First-principles data

crystal & symmetry & case & functional & remark & result \\
\hline
ferroelectric orthorhombic hafnium(IV) oxide & - & N incorporated on the O sublattice neighboring Al incorporated on the Hf sublattice, charge +3, spin 1/2, on the O site with 3 Hf at a mean 2.10 Å, about C1 symmetry, nucleus: O with 1 Al at 1.89 Å and 3 Hf at 2.15 to 2.26 Å, 2.59 Å from the atom with the most spin & r2SCAN on HSE06 geometries & the electron may be partly the host's own; in a test radical the isotropic part was over 25% off the all-electron value & ¹⁷O A_iso -1.20 MHz; anisotropic ¹⁷O hyperfine coupling constant b (A∥ = a + 2b) -2.31 MHz \\
TiSi2 & Cmcm & free-standing 1.14 nm thick (110) film, 20 atomic layers, both faces Si-terminated and cut 0.40 Å above the next Si layer & RPBE on rescaled r2SCAN geometries & this method missed its lab check on elements' work functions & Φ 4.86 eV \\
H3O⁺-assisted Si–O bond cleavage by HF in the low-k organosilicate cluster model Si(CH3)2(OH)-OSi(OH)3 in aqueous solution & - & 3 further explicit waters, etchant at 1 mol/L, its parts already together, direct path with no adduct & r2SCAN-D4/SMD//B3LYP-D4 & this method missed its lab check & free energy of the pre-reaction complex with respect to the isolated reactants at 25 °C 6.1 kJ mol⁻¹; ΔG_PC relative to isolated reactants (T = 25 °C) 2.6 kJ mol⁻¹ \\
orthorhombic (Pca2_1) ZrO2(111) ferroelectric capacitor with Ru(0001) electrodes at zero bias & - & 6 cation planes thick, hcp Ru strained to fit the film, abrupt single-domain model, polarization counted from cubic fluorite, with 1/2 O removed and 1/2 F added for each outermost cation at its top interface, polarized toward the top interface, at the interface that the polarization points toward & r2SCAN+rVV10 & not checked against measurements & maximum protrusion of film oxygen beyond the film's outermost cations 0.73 angstrom \\
beta-trisilicon tetranitride & P6_3/m, hexagonal & Hf incorporated on the Si sublattice neighboring B incorporated on the Si sublattice, charge 0, spin 1/2, about Cs symmetry, nucleus: Si with 4 N at 1.69 to 1.76 Å, 1.76 Å from the atom with the most spin & PBEsol on HSE06 geometries & - & N↑ − N↓ in the atom's Voronoi cell 0.008 electrons \\
O dangling bond (backed by two Hf) near the interface of amorphous HfO2 on monolayer MoS2 & - & 1.2 Å into the amorphous HfO2 from interface 1, total charge 0, reaction: O-H → bare O + H on a nearby anion & r2SCAN+rVV10 + harmonic transition-state theory & one path at one site in one model; the products have a lower arrangement; only H's modes are counted; no tunnelling; not checked against measurements & H/D KIE for the reverse step at 125 °C 3.8; H/D KIE for the reverse step at 400 °C 2.4 \\
Cl-substituted α-Ga2O3 (R-3c) ([Cl] = 1.3×10²¹ cm⁻³, 2.08% of O sites) & - & periodic array of neutral dopants, at the undoped r2SCAN lattice & r2SCAN meta-GGA & not checked against measurements & (E_F − E_CBM)_SOC − (E_F − E_CBM)_noSOC for the rigid-band pristine host with the same number of electrons 0.000 eV \\
α-cristobalite SiO2(101) with 4.9 single silanols per nm² & - & Fe atom (in C5H5FeO3; bonded to 3 C, and to 2 O of the surface) of the adsorbed product of the step O-Fe(C5H5)* + O3 → O-Fe(C5H5O3)* (earlier: FeCp2 binds at O-H and loses Cp as CpH), coverage 0.61 per nm² & PBEsol ΔSCF on r2SCAN+rVV10 geometries & its lab check passed, but had no case like this; its calibration, in a metal, may not carry over; the product may have lower forms; less sure, as electrons probably drifted into a level that the hole pulls down; about the mean of a spin-split line; less sure for a transition metal in a compound & Fe 2p3/2 binding energy (referenced to the vacuum level of the adsorbate-free surface, calibrated to one measured line) 714.05 eV \\
the fourth transition state in the aqueous cleavage of the Si-O bond of SiF3-OAl(OH)2(H2O) (a cluster model of a silicate of Al) by F⁻ & - & 3 further explicit waters, etchant at 1 mol/L, associative path; at this point: H transfer & B3LYP-D4/C-PCM & - & Si–O(leaving group) distance 1.852 angstrom; imaginary-mode frequency ν_i (magnitude) 584 1/cm \\
NiCl2* dissociation to NiCl* + Cl* over Si-precovered, Si-terminated NiSi2(111) (15.6 adatoms/nm²) & - & 1.15 nm² cell & optB88-vdW//rev-vdW-DF2 & this method puts whole depositions too far uphill; an adsorbed state may be short-lived; it may split as it lands & surface reaction energy ΔE, each adsorbate in its own cell -0.40 eV \\
bare GaAs(110) & - & C atom (bonded to 3 H and Al; one of 2 alike) of intact adsorbed AlMe3, coverage 0.74 per nm² & r2SCAN on r2SCAN+rVV10 geometries & - & ground-state Bader charge of C -0.72 e; Bader charge on core-ionised C, counting the hole's positive charge -1.37 e; core-hole-induced increase in the adsorbate's Bader electron count (overestimates CT) 0.20; spread of the C 1s initial-state shifts across like atoms (highest minus lowest) 0.11 eV \\
hydroxylated monoclinic ZrO2(-111) slab carrying 4.5 bridging OH groups per square nanometer & - & band of the O-H stretch of OH bonded to Hf and Zr (one mode per cell) at the reacting site after the step O-HfCl3* + H2O → O-HfCl2(OH)* + HCl (earlier: HfCl4 binds at O-H and loses Cl as HCl), 1.3 nm² cell & rev-vdW-DF2 & such values missed their lab check in r2SCAN+rVV10; the product may have lower forms & harmonic frequency ω 3610 1/cm \\